Calculated properties

When the rubidium samarium silver selenide RbSm₂Ag₃Se₅ in Cmcm is calculated with r2SCAN+rVV10, the mass per unit volume is 6.42 g/cm³ and the E_hull (compound itself excluded from the hull) is -16 meV per atom.
When the thallium lead hafnium sulfide Tl₂PbHfS₄ in P2/m is calculated with r2SCAN+rVV10, the mass per unit volume is 7.57 g/cm³, the E_hull (compound itself excluded from the hull) is 53 meV per atom and the atomisation energy per atom is 4.35 eV atom⁻¹.
We ran DFT-PBE on the yttrium aluminum silicide YAl₃Si in P3m1 and found that its mass per unit volume is 3.10 g/cm³, its atomisation energy per atom is 4.02 eV atom⁻¹ and its Fermi-level density of states is 0.30 per eV per atom.
When Sc₃Ca₂Ge₂Si₃ in Cmcm is calculated with DFT-PBE, the mass per unit volume is 3.58 g/cm³, the E_hull (compound itself excluded from the hull) is 67 meV per atom, the atomisation energy per atom is 4.43 eV atom⁻¹ and the Fermi-level density of states is 0.49 per eV per atom.
When Ca₂SbSeI₅ in C2/m is calculated with r2SCAN+rVV10, the mass per unit volume is 4.42 g/cm³, the E_hull (compound itself excluded from the hull) is 21 meV per atom and the atomisation energy per atom is 3.24 eV atom⁻¹.
When Tb6OsIr in Amm2 is calculated with DFT (r2SCAN), the mass per unit volume is 10.35 g/cm³, the E_hull (compound itself excluded from the hull) is 29 meV per atom and the Fermi-level density of states is 0.75 per eV per atom.
When the sodium palladium carbide Na₂PdC₂ in P-3m1 is calculated with DFT (r2SCAN), the mass per unit volume is 3.27 g/cm³, the E_hull (compound itself excluded from the hull) is 20 meV per atom and the atomisation energy per atom is 4.33 eV atom⁻¹.
We ran r2SCAN+rVV10 on BaP4 in P42/nmc and found that its mass per unit volume is 2.88 g/cm³, its E_hull (compound itself excluded from the hull) is 119 meV per atom and its atomisation energy per atom is 3.86 eV atom⁻¹.
We ran DFT (r2SCAN) on the sodium terbium oxide NaTbO₂ in I4₁/amd and found that its mass per unit volume is 6.48 g/cm³ and its E_hull (compound itself excluded from the hull) is -120 meV per atom.
We ran DFT (r2SCAN) on LuMg3 in P63/mmc and found that its mass per unit volume is 4.28 g/cm³, its E_hull (compound itself excluded from the hull) is 14 meV per atom, its atomisation energy per atom is 2.39 eV atom⁻¹ and its Fermi-level density of states is 0.78 per eV per atom.
When Ti6BAs2 in P-62m is calculated with DFT (r2SCAN), the mass per unit volume is 5.59 g/cm³, the E_hull (compound itself excluded from the hull) is -48 meV per atom, the atomisation energy per atom is 5.33 eV atom⁻¹ and the Fermi-level density of states is 0.35 per eV per atom.
We ran r2SCAN+rVV10 on the rubidium sodium lead selenide RbNaPb₂Se₃ in P1 and found that its mass per unit volume is 5.77 g/cm³, its E_hull (compound itself excluded from the hull) is 59 meV per atom and its atomisation energy per atom is 3.21 eV atom⁻¹.
When SiC₂N₄ in Pn-3m is calculated with DFT-PBE, the mass per unit volume is 1.20 g/cm³, the E_hull (compound itself excluded from the hull) is 191 meV per atom and the atomisation energy per atom is 6.08 eV atom⁻¹.
When the strontium iron nickel arsenide Sr₂Fe₃NiAs₄ in P-1 is calculated with DFT (r2SCAN), the mass per unit volume is 5.97 g/cm³, the E_hull (compound itself excluded from the hull) is 8 meV per atom, the atomisation energy per atom is 4.03 eV atom⁻¹ and the Fermi-level density of states is 0.30 per eV per atom.
We ran r2SCAN+U+rVV10 on CrOF₂ in C2/c and found that its mass per unit volume is 4.00 g/cm³, its E_hull (compound itself excluded from the hull) is 132 meV per atom and its Fermi-level density of states is 0.10 per eV per atom.
When I in C2/m (no spin) is calculated with r2SCAN+D3, the mass per unit volume is 4.99 g/cm³ and the Fermi-level density of states is 0.09 per eV per atom. Experiment gives I2 (rhombic, Cmce) a density of 4.93 g/cm³.